At the HSE level, a complex of substitutional nitrogen on the oxygen site and substitutional magnesium on the aluminum site in alpha-aluminium oxide [R-3c] (charge +3, spin 1/2, about C1 symmetry, nucleus: Al with 6 O at 1.84 to 1.97 Å, 2.73 Å from the atom with the most spin) (remark: the isotropic part lacks core polarization) shows a smallest-magnitude principal component of A(²⁷Al) of 15.1 MHz, an intermediate-magnitude principal value of the ²⁷Al hyperfine tensor of 15.6 MHz and a largest-magnitude principal component of A(²⁷Al) of 22.5 MHz.

At the HSE level, a complex of substitutional hafnium on the aluminum site and substitutional calcium on the aluminum site in wurtzite aluminium nitride (charge -1, spin 1/2, about C1 symmetry, nucleus: Al with 4 N at 1.89 to 1.92 Å, 2.99 Å from the atom with the most spin) (remark: the isotropic part lacks core polarization) shows a smallest-magnitude principal component of A(²⁷Al) of 6.85 MHz, an intermediate-magnitude principal value of the ²⁷Al hyperfine tensor of 6.88 MHz and a largest-magnitude principal component of A(²⁷Al) of 28.3 MHz.